* α-phase In2Se3 monolayer, at +1% biaxial strain, uniform polarization reversal at fixed lattice, starting with the fourfold metal below and sixfold above, s is the path length over all atoms: r2SCAN+rVV10 (remark: not checked against measurements) height of the middle anion above the metals' mean at s = 0.27 Å 0.41 Å, height of the middle anion above the metals' mean at s = 0.55 Å 0.40 Å, height of the middle anion above the metals' mean at s = 0.83 Å 0.36 Å, height of the middle anion above the metals' mean at s = 1.05 Å 0.33 Å, height of the middle anion above the metals' mean at s = 1.31 Å 0.28 Å, height of the middle anion above the metals' mean at s = 1.58 Å 0.23 Å